First-principles data

We ran r2SCAN on Ag6Pd6Sr (Immm, orthorhombic) and found that its reflectance (450 nm) is 49 %, its reflectance (550 nm) is 53 %, its reflectance (633 nm) is 59 % and its reflectance (650 nm) is 60 %. When Mn6LuGe6 (P6/mmm, hexagonal) is calculated with r2SCAN, the reflectance (450 nm) is 46 %, the reflectance (550 nm) is 49 %, the reflectance (633 nm) is 55 % and the reflectance (650 nm) is 54 %. We ran r2SCAN on PrGa6 (P4/nbm) and found that its reflectance (450 nm) is 63 %, its reflectance (550 nm) is 62 %, its reflectance (633 nm) is 64 % and its reflectance (650 nm) is 63 %. We ran r2SCAN on In3AgPtIrY3 (P-6, hexagonal) and found that its reflectance (450 nm) is 48 %, its reflectance (550 nm) is 53 %, its reflectance (633 nm) is 53 % and its reflectance (650 nm) is 53 %. We ran r2SCAN on ZnHf4Mg (P4/mmm, tetragonal) and found that its reflectance (450 nm) is 52 %, its reflectance (550 nm) is 54 %, its reflectance (633 nm) is 56 % and its reflectance (650 nm) is 57 %. When VCrMnSi (F-43m) is calculated with r2SCAN, the reflectance (450 nm) is 57 %, the reflectance (550 nm) is 53 %, the reflectance (633 nm) is 52 % and the reflectance (650 nm) is 51 %. When AlNi3Si2 (P-3m1, trigonal) is calculated with r2SCAN, the reflectance (450 nm) is 49 %, the reflectance (550 nm) is 57 %, the reflectance (633 nm) is 57 % and the reflectance (650 nm) is 57 %. We ran r2SCAN on Sn2Ni2NbMg (R3m, rhombohedral) and found that its reflectance (450 nm) is 47 %, its reflectance (550 nm) is 50 %, its reflectance (633 nm) is 47 % and its reflectance (650 nm) is 48 %. We ran r2SCAN on Zn3Au4Sc2 (C2/m, monoclinic) and found that its reflectance (450 nm) is 47 %, its reflectance (550 nm) is 57 %, its reflectance (633 nm) is 62 % and its reflectance (650 nm) is 64 %. We ran r2SCAN on RuMgSi4 (I4/mcm, tetragonal) and found that its reflectance (450 nm) is 50 %, its reflectance (550 nm) is 51 %, its reflectance (633 nm) is 52 % and its reflectance (650 nm) is 52 %. We ran r2SCAN+rVV10 on AlPt2Ba2 (R-3m, rhombohedral) and found that its reflectance (450 nm) is 44 %, its reflectance (550 nm) is 41 %, its reflectance (633 nm) is 45 % and its reflectance (650 nm) is 47 %. When Ca2Ir2Zn3Sn (Cm) is calculated with r2SCAN, the reflectance (450 nm) is 51 %, the reflectance (550 nm) is 57 %, the reflectance (633 nm) is 60 % and the reflectance (650 nm) is 60 %. When InZn3Ag4Ba2 (P-4m2, tetragonal) is calculated with r2SCAN, the reflectance (450 nm) is 71 %, the reflectance (550 nm) is 76 %, the reflectance (633 nm) is 70 % and the reflectance (650 nm) is 69 %. When La2AgGa3 (P3m1) is calculated with r2SCAN, the reflectance (450 nm) is 57 %, the reflectance (550 nm) is 57 %, the reflectance (633 nm) is 57 % and the reflectance (650 nm) is 57 %. We ran r2SCAN on Ga5Zn3Ca2 (Ibam, orthorhombic) and found that its reflectance (450 nm) is 56 %, its reflectance (550 nm) is 59 %, its reflectance (633 nm) is 60 % and its reflectance (650 nm) is 60 %. We ran r2SCAN on CuNi4La (Cmmm, orthorhombic) and found that its reflectance (450 nm) is 57 %, its reflectance (550 nm) is 61 %, its reflectance (633 nm) is 62 % and its reflectance (650 nm) is 62 %. When La2AuAl (P4/mmm) is calculated with r2SCAN, the reflectance (450 nm) is 60 %, the reflectance (550 nm) is 64 %, the reflectance (633 nm) is 62 % and the reflectance (650 nm) is 62 %. When La2MgIr2 (C2/c) is calculated with r2SCAN, the reflectance (450 nm) is 50 %, the reflectance (550 nm) is 48 %, the reflectance (633 nm) is 51 % and the reflectance (650 nm) is 52 %. When Pd3Ru3V2 (Pmmm, orthorhombic) is calculated with r2SCAN, the reflectance (450 nm) is 73 %, the reflectance (550 nm) is 72 %, the reflectance (633 nm) is 72 % and the reflectance (650 nm) is 72 %. When GaCr4C2As (P-6m2, hexagonal) is calculated with r2SCAN, the reflectance (450 nm) is 47 %, the reflectance (550 nm) is 51 %, the reflectance (633 nm) is 55 % and the reflectance (650 nm) is 54 %. When CuRh3La2Ge4 (P-4m2, tetragonal) is calculated with r2SCAN, the reflectance (450 nm) is 42 %, the reflectance (550 nm) is 45 %, the reflectance (633 nm) is 52 % and the reflectance (650 nm) is 54 %. When CaPdAl4 (Cmcm) is calculated with r2SCAN, the reflectance (450 nm) is 62 %, the reflectance (550 nm) is 62 %, the reflectance (633 nm) is 63 % and the reflectance (650 nm) is 62 %. When AuRh8B5 (C2/m, monoclinic) is calculated with r2SCAN, the reflectance (450 nm) is 46 %, the reflectance (550 nm) is 50 %, the reflectance (633 nm) is 55 % and the reflectance (650 nm) is 56 %. When Fe5As (Cmmm, orthorhombic) is calculated with r2SCAN, the reflectance (450 nm) is 50 %, the reflectance (550 nm) is 54 %, the reflectance (633 nm) is 59 % and the reflectance (650 nm) is 59 %. We ran r2SCAN on Mg2RhPt (Fm-3m) and found that its reflectance (450 nm) is 51 %, its reflectance (550 nm) is 65 %, its reflectance (633 nm) is 66 % and its reflectance (650 nm) is 66 %. When La2Ni3CuSn4 (P-4m2) is calculated with r2SCAN, the reflectance (450 nm) is 41 %, the reflectance (550 nm) is 44 %, the reflectance (633 nm) is 44 % and the reflectance (650 nm) is 43 %. We ran r2SCAN on Dy4RhIn (F-43m) and found that its reflectance (450 nm) is 57 %, its reflectance (550 nm) is 50 %, its reflectance (633 nm) is 45 % and its reflectance (650 nm) is 46 %. We ran r2SCAN on PtTi2Ge2 (C2/m, monoclinic) and found that its reflectance (450 nm) is 49 %, its reflectance (550 nm) is 51 %, its reflectance (633 nm) is 54 % and its reflectance (650 nm) is 55 %. When Ir5WNb4 (P4/mmm, tetragonal) is calculated with r2SCAN, the reflectance (450 nm) is 59 %, the reflectance (550 nm) is 57 %, the reflectance (633 nm) is 52 % and the reflectance (650 nm) is 52 %. When Al2RhV2 (I4/mmm, tetragonal) is calculated with r2SCAN, the reflectance (450 nm) is 47 %, the reflectance (550 nm) is 50 %, the reflectance (633 nm) is 49 % and the reflectance (650 nm) is 49 %. We ran r2SCAN on CrMoWTa (F-43m, cubic) and found that its reflectance (450 nm) is 59 %, its reflectance (550 nm) is 54 %, its reflectance (633 nm) is 55 % and its reflectance (650 nm) is 56 %. When Hf2Pd3Zn (P4mm) is calculated with r2SCAN, the reflectance (450 nm) is 42 %, the reflectance (550 nm) is 43 %, the reflectance (633 nm) is 42 % and the reflectance (650 nm) is 43 %.